Calculated properties

## Ni$_{3}$Si$_{5}$Y$_{2}$ in Ibam, relaxed using the r2SCAN functional, c the shortest axis and b the longest
r2SCAN + Boltzmann transport with a constant mean free path results
remark: this method missed its lab check
apparent carrier conc. n$_{Hall}$ at 295 K (from magnitude of avg. R$_{H}$): 0.701 ×10²² cm⁻³
Hall mobility per nm of mean free path at 295 K: 3.72 cm² V⁻¹ s⁻¹

## a single W adatom on monolayer h-BN
DFT-PBEsol results
remark: the same calculation in r2SCAN+rVV10 missed its lab check on metal adatoms
adatom adsorption energy, E$_{ads}$ = E(slab+atom) − E(slab) − E(atom): -0.321 eV

## Ru(dmbd)(CO)3 adsorbed on Ru(0001) precovered with 5.0 O per nm², 1.59 nm² cell, dmbd: 2,3-dimethylbutadiene
optB88-vdW//rev-vdW-DF2 results
remark: the same calculation in rev-vdW-DF2 missed its lab check on clean surfaces
ΔE$_{ads}$ (negative for stable adsorption): -2.76 eV

## monoclinic gallium sesquioxide, substitutional rhenium impurity at the gallium site (Re$_\text{Ga}$), at the 4i position with 6 O nearest neighbours at 2.00 Å on average
r2SCAN with HSE06 band edges results
remark: spin-orbit coupling matters here, and is left out; less sure for a partly filled d or f shell; an unsure finite-size correction; the carriers may be the host's own; a charge may not be stable; the host's gap may be too narrow
trap level E$_{t}$ − E$_{v}$ (+4/+3): 0.38 eV
trap depth E$_{c}$ − E$_{t}$ (+4/+3): 3.81 eV

## oxidation of the Ga–As bond in the GaAs cluster model GaCl$_{2}$(H$_{2}$O)-AsH$_{2}$ by H$_{2}$O$_{2}$ in aqueous solution, +3 explicit H₂O, c(etchant) = 1 mol/L, stepwise oxidation, alternative to the most favorable path found
LC-ωPBE-D3(BJ)/SMD//B3LYP-D4 results
remark: this method missed its lab check; the metal has fewer neighbors than in many solids, so may react far more easily than its film; the metal may hold too few waters; ωB97M-V's barriers on metals are below measured ones
overall free-energy barrier ΔG‡ (25 °C, largest climb from the reactants or any earlier minimum): 122.8 kJ mol⁻¹

## nonpolar orthorhombic Pbcn Hf$_{0.5}$Zr$_{0.5}$O$_{2}$ co-doped with 6.25% Ga on the cation sublattice and 3.12% F on the anion sublattice, zero stress, one Hf$_{15}$Zr$_{15}$Ga$_{2}$O$_{62}$F$_{2}$ special quasirandom structure (SQS)
HSE06 on r2SCAN+rVV10 geometries results
remark: not checked against measurements
HOMO energy relative to the polar Pca2_1 phase, anion-aligned: -0.31 eV
conduction band edge relative to that of the polar Pca21 phase, with levels aligned at the anions: 0.08 eV

## amorphous Si$_{3}$N$_{4}$ with 4.3 NH$_{2}$ and 4.3 NH per 100 Å² of surface, MoO2Cl2 adsorbed on a full inhibitor layer of CF3C2H4SH (bound by CF3C2H4SH + NH2* → C3H4SF3* + NH3; 3.4 per nm²), 1.16 nm² supercell
optB88-vdW//r2SCAN+rVV10 results
remark: not checked against measurements; one patch of a glass that a learned potential made; the slab has a lower form
adsorption energy of the intact molecule, negative when bound: -0.64 eV

## complex ion [Ir(NH$_{3}$)(H$_{2}$O)$_{5}$]⁴⁺ dissolved in water, octahedrally coordinated, doublet spin state
ωB97M-V/SMD//B3LYP-D4 with 12 explicit outer waters results
intrinsic atomic orbital charge summed over the explicit outer waters: 1.31 e